First-principles data

Calculations on MgHgS2 [P-4m2] (-2.4% biaxial strain in the (001) plane) with PBEsol yield a calculated band gap of 1.06 eV. Calculations on AlCoPtNi [Pmmm] with EAM (force field) yield a V/N of 13.0 Å^3/atom. With PBE, we obtain for trigonal TiCoAl [P3m1, No. 156] a lowest zone-centre optic mode frequency (negative when imaginary) of 89.80 1/cm. Calculations on monoclinic HfO2 [P21/c] with PBE yield a smallest separation between any hafnium atom and another atom of 2.054 angstrom. With PBEsol, we obtain for trigonal Mg4GeSiO8 [P3m1, No. 156] an E_form of -2.63 eV per atom. With WC, we obtain for tetragonal NaAuSe [P4/nmm, No. 129] an E_form of -0.46 eV per atom. With MACE-MPA-0 (machine-learned potential), we obtain for a two-dimensional structure of PdTa2S3Se3 (uniaxial strain εyy = +1.2%, y in-plane and ⊥ shortest lattice vector) a strain energy per atom of 1.336 meV per atom and an in-plane uniaxial stress (+ tensile, − compressive) of 1.022 N/m. With LDA, we obtain for orthorhombic Y3BiO4Se2 [Amm2, No. 38] a V/N of 16.9 Å^3/atom.